First-principles data

| Formula | Space group | Case | Theory | Result |
|---|---|---|---|---|
| CrCoB | Fmmm | (110)-oriented surface, 3.5 Å slab | PBEsol+DMFT | largest paramagnetic-state d-shell local moment at long times 3.505 μB; largest instantaneous d-shell moment m_inst 3.764 μB |
| kotulskite (PdTe) | P63/mmc | Se substituting for Te, 1 in 16 | r2SCAN+SOC | density of states within about 0.4 eV of the Fermi energy 0.502 states/eV per atom |
| Ge5Te6 | C2/m | (110) surface, 11.6 Å film | hybrid DFT (HSE06) | calculated minimum direct energy gap 0.791 eV |
| VCrIr6 | P-6m2 | neutral Vac(Ir) center (site 1 of 2), 24-atom simulation cell, with respect to the elemental phases | DFT (r2SCAN) | ΔEf 2.71 eV |